Simulation summary

| compound | symmetry | system | method | remark | result |
|---|---|---|---|---|---|
| methylated amorphous SiO2 as a model for SiOCH, with 2.8 Si–CH3 nm⁻² and 1.4 OH nm⁻² | - | reaction O-H* + Si(nPr)Cl3 → O-Si(nPr)Cl2* + HCl (Si(nPr)Cl3 = trichloro(propyl)silane), surface cell area 1.45 nm², p = 10 Pa | transition-state theory on optB88-vdW//r²SCAN+rVV10 | not checked against measurements; one patch of a glass that a learned potential made; the slab may have a lower form | E_a for desorption of the gaseous product (Arrhenius, 250 °C) 0.29 eV; common logarithm of k_des in s⁻¹ for the volatile product at 250 °C 11.9 |
| a-InGaZnO4 (low density, 5.53 g/cc) | - | In atom (neighbours O at 2.04, 2.07, 2.15 and 2.16 Å; nearest metal Ga at 3.10 Å; 2.19 Å from the defect) at an O vacancy (charge +1; the missing O was bonded to 2 In and 1 Ga; nearest metals In at 2.0 Å, In at 2.2 Å, Ga at 2.8 Å, Zn at 3.8 Å and Zn at 4.0 Å) | HSE06 on r²SCAN geometries | a learned potential made the glass; this form is never the stable one in HSE06 | s-orbital spin population in the atom's PAW sphere 0.026 electrons; on-site p spin magnetisation within the PAW radius 0.027 electrons; d contribution to the atomic spin moment inside the PAW sphere 0.012 electrons |
| (2×2)-O/Ru(0001) (0.25 ML, hcp hollow) | - | N atom (in C6H18N3Ti; bonded to 2 C and Ti; one of 2 alike) of the adsorbed product of the step Ti(NMe2)4 → Ti(NMe2)3* + NMe2*, adsorbed at a surface density of 0.99 × 10¹⁴ per cm² | r²SCAN on r²SCAN+rVV10 geometries | the product may have lower forms; the hole is probably overscreened in this small cell | Bader atomic charge q(N) in the core-hole final state, hole charge counted -1.18 e; ΔN_Bader of the adsorbate (core-hole state minus ground state, overestimates charge transfer) 0.67 |
| otherwise clean silicon (001)-(2×1) surface | - | reaction CH3* + H* → CH4(g) (recombinative desorption) at neighbouring atoms of two dimers in one row (Si-CH3 and Si-H), 2.36 nm² supercell | r²SCAN+rVV10 | this method missed its lab check on barriers | activation energy 2.88 eV; reverse reaction barrier relative to the adsorbed product state 1.27 eV |
| o-HfO2 | Pca21, orthorhombic | tantalum substituting for hafnium, net magnetization 2 μB (q = -1), 1 μB (q = -2) | HSE06 | one charge is never the lowest (negative U); from an extrapolated curve; such values missed their lab check | structural relaxation energy of the q = -2 state from the atomic positions of the q = -1 state 2.09 eV; Huang–Rhys factor in charge state -2, starting from the geometry of charge state -1 83 |
| Zr-doped polar orthorhombic HfO2 (Pca2₁) with Zr on 25% of cation sites | - | fully relaxed, single Hf24Zr8O64 SQS | PBEsol | - | a 5.235 Å; cell parameter b 5.026 Å; lattice parameter c 5.049 Å |